Task: estimate the harmonic transition-state theory on rev-vdW-DF2 result for the reaction Ir(acac)2* → Ir(acac)* + acac* on Ir(100) (acac: acetylacetonate) (remark: this method missed its lab check on barriers; the barrier may be far too high, as the path may not begin at the reactant's lowest pose).
Answer: log10 of the forward rate constant in s⁻¹ at 200 °C 4.5, log10 of the forward rate constant in s⁻¹ at 300 °C 6.0, log10 of the forward rate constant in s⁻¹ at 400 °C 7.0 and log₁₀(k_−1/s⁻¹), reverse step, per site with θ = 1 for each reacting adsorbate, T = 300 °C 3.4

Task: estimate the harmonic transition-state theory on RPBE//rev-vdW-DF2 result for the reaction Rh(CH2CHCHCH2)(Cp)* → Rh(cyclo[CCHCHCHCH])(CH2CHCHCH2)* + H* on Rh(211) precovered with 7.3 CO per nm² (supercell area of 1.78 nm²) (remark: may be too fast, as any rise to the separated fragments isn't counted).
Answer: log10 of the forward rate constant in s⁻¹ at 200 °C -1.5, log10 of the forward rate constant in s⁻¹ at 300 °C 1.0, log10 of the forward rate constant in s⁻¹ at 400 °C 2.8 and log10(reaction probability per collision from the gas) at 300 °C, site blocking by the layer ignored -17.6

Task: estimate the harmonic transition-state theory on RPBE//rev-vdW-DF2 result for the reaction Ru(CH2CHCHCH2)(PhEt)* → Ru(CH2CHCCH2)(PhEt)* + H* on Ru(10-15) precovered with 5.9 O per nm² (1.69 nm² cell, PhEt: ethylbenzene) (remark: the layer rearranges into a higher form than its reference, and a lower one may exist; the search may have missed a lower arrangement of the layer; may be too fast, as any rise to the separated fragments isn't counted).
Answer: log10 of the forward rate constant in s⁻¹ at 200 °C 2.2, log10 of the forward rate constant in s⁻¹ at 300 °C 4.1, log10 of the forward rate constant in s⁻¹ at 400 °C 5.4 and log10(reaction probability per collision from the gas) at 300 °C, site blocking by the layer ignored -13.5

Q: What does harmonic transition-state theory on RPBE//rev-vdW-DF2 give for the decomposition (CH3)2NNH2* → N(CH3)2* + NH2* at 2.3 (EtCp) nm⁻² precoverage on Mo(110) (supercell area of 1.75 nm²) (remark: may be too fast, as any rise to the separated fragments isn't counted; the reactant is unbound in this method, so this means little)?
A: The log10 of the forward rate constant in s⁻¹ at 200 °C is 5.1, the log10 of the forward rate constant in s⁻¹ at 300 °C is 6.4 and the log10 of the forward rate constant in s⁻¹ at 400 °C is 7.3.